formula; symmetry; theory; ΔE_f [eV atom⁻¹]
Y4MnFe2AlO12; P21/c; DFT-r2SCAN; -3.06
FeSnAs; P-3m1; r2SCAN+rVV10; -0.05
NiIrCl5; C2/m; r2SCAN+U+rVV10; -0.83
MoMn3AlAs4; C2/m; r2SCAN+rVV10; -0.35